Computed values

Ta(OMe)5 adsorbed on α-cristobalite SiO2(101) with 4.9 single silanols per nm², coverage 0.61 per nm², intact
functional: r2SCAN+rVV10
remark: this method missed its lab check; counts from the monomer, though the vapour can be largely dimers
electronic adsorption energy ΔE_ads, exothermic negative: -1.42 eV

amorphous Si3N4 film surface with NH2 and NH site densities of 4.3 and 4.3 nm⁻², respectively, MoO2Cl2 adsorbed on a full inhibitor layer of acetylacetone (enol) (bound by Hacac + NH2* → C5H7O2* + NH3; 3.4 per nm²), less one molecule per cell,, 1.16 nm² cell, gas at 10 Pa
functional: transition-state theory on ωB97M-V//r2SCAN+rVV10
remark: not checked against measurements; one patch of a glass that a learned potential made; the slab has a lower form; with estimated vibrations
log10(θ) at adsorption-desorption equilibrium for the intact molecule, 400 °C, reactions ignored: -6.6

SiO2/Si0.75Ge0.25(001) strained to Si, Si dangling bond (backed by two Si and one Ge, a centre of the Pb family) near the interface, 0.9 Å into the Si0.75Ge0.25 from interface 1
functional: HISS
remark: one site in one model; shallow levels aren't counted
thermodynamically stable charge state for EF at the Si0.75Ge0.25 valence band maximum: 0.00 e
charge state with the lowest formation energy for EF at the CBM of Si0.75Ge0.25: -1 e

gaseous AlHCl2⁺, doublet, cation of: dichlorohydridoaluminium
functional: ωB97X-D3(BJ)
distance between the aluminum and hydrogen atoms: 2.083 Å
center-to-ligand Al-Cl separation: 2.005 Å
angle between two Al–Cl bonds: 165 deg
minimum Cl-Al-H angle: 97 deg
maximum Cl–Al–H valence angle: 98 deg

the gas-phase dissociative ionization e⁻ + BH2I → BHI⁺ + H + 2 e⁻
functional: CCSD(T)//ωB97X-D3(BJ)
remark: not checked against measurements
thermodynamic energy threshold E_thr at 0 K: 11.64 eV

one Sr atom on a free-standing 1H-MoS2 sheet missing one complete MoS_6 trigonal prism
functional: rev-vdW-DF2 on r2SCAN+rVV10 geometries
remark: the same calculation in r2SCAN+rVV10 missed its lab check; the empty opening is metastable
binding energy at the most stable site, relative to the free atom (positive = bound): 5.18 eV
ETS − E_free atom for penetration through the sheet: -4.16 eV
energy of the most strongly bound site measured from the adatom state on the pristine sheet: -3.99 eV
energy of the penetration transition state referenced to the adatom on the pristine sheet: -2.97 eV

wurtzite-type CoO(0001) surface with a bridging OH coverage of 5.7 nm⁻² (model of the native oxide of Co), reaction O-H* + HfCl4 → O-HfCl3* + HCl at a full inhibitor layer of acetic acid (bound by AcOH + OH* → C2H3O2* + H2O; 5.7 per nm²), less one molecule per cell,, 1.40 nm² cell
functional: rev-vdW-DF2//r2SCAN+rVV10
remark: not checked against measurements; this method nearly closes the oxide's gap
ΔEr for non-interacting reactants going to non-interacting products: -0.31 eV

isolated Rb⁰–Re⁰ atom pair, lowest electronic state found, relative to the separate atoms
functional: scalar-relativistic PBE0
remark: not checked against measurements
interaction energy ΔE_int at 0.8 Å: 583.4 eV
interaction energy ΔE_int at 0.9 Å: 362.4 eV
interaction energy ΔE_int at 1 Å: 228.9 eV